DFT results

r2SCAN predicts that CoBiTe [Pmn21] has a min. optical phonon freq. at Γ (imag. as negative) of 82.83 cm⁻¹.
r2SCAN gives M'-YTaO4 [P2/c] (+1% biaxial strain in the (100) plane) a min. optical phonon freq. at Γ (imag. as negative) of 111.6 cm⁻¹, an average ε_∞ of 4.279 and a n_∞ (orientational average) of 2.069.
r2SCAN predicts that Mg3 S1 Te2 [Cc] (at 1 GPa) has a min. optical phonon freq. at Γ (imag. as negative) of 45.35 cm⁻¹, an average ε_∞ of 4.714 and a n_∞ (orientational average) of 2.171.
EAM (force field) gives L12 Pd3Ag (-2.25% biaxial strain in the (001) plane, other dimensions held) a min. optical phonon freq. at Γ (imag. as negative) of 140.1 cm⁻¹.
r2SCAN gives BaHfP2 [R-3m] a min. optical phonon freq. at Γ (imag. as negative) of 82.71 cm⁻¹.
r2SCAN gives Au1 Cu4 In1 [F-43m] a min. optical phonon freq. at Γ (imag. as negative) of 75.10 cm⁻¹.
PET-MAD-S 1.6 (machine-learned potential) gives Al2 Si4 Ta3 [C2] a min. optical phonon freq. at Γ (imag. as negative) of 89.67 cm⁻¹.
SevenNet-0 (machine-learned potential) predicts that YScF6 [Fm-3m] has a min. optical phonon freq. at Γ (imag. as negative) of 14.27 cm⁻¹.
PBEsol predicts that Ca4LaB3O10 [Cm] (at 5 GPa) has a min. optical phonon freq. at Γ (imag. as negative) of 16.13 cm⁻¹, an average ε_∞ of 3.333 and a n_∞ (orientational average) of 1.826.
r2SCAN+D3(BJ) gives B1 Nb1 Se1 [R-3m] a min. optical phonon freq. at Γ (imag. as negative) of 104.3 cm⁻¹.
PET-OMat-S (machine-learned potential) predicts that Co1 Ru1 Y2 Zn1 [Imm2] has a min. optical phonon freq. at Γ (imag. as negative) of 99.87 cm⁻¹.
EAM (force field) predicts that Ta4 W3 [I4/mmm] has a min. optical phonon freq. at Γ (imag. as negative) of 70.26 cm⁻¹.
PBEsol predicts that Cd4 S3 Se1 Te2 Zn2 [C2] has a min. optical phonon freq. at Γ (imag. as negative) of 35.52 cm⁻¹.
rVV10 gives Hf3 S1 Se4 Te1 [P3m1] a min. optical phonon freq. at Γ (imag. as negative) of 17.88 cm⁻¹.
SG4 gives BaLuCuSe3 [Cmcm] a min. optical phonon freq. at Γ (imag. as negative) of 44.52 cm⁻¹.
PBEsol predicts that Ag1 Co1 Ni1 [I4mm] has a min. optical phonon freq. at Γ (imag. as negative) of 122.4 cm⁻¹.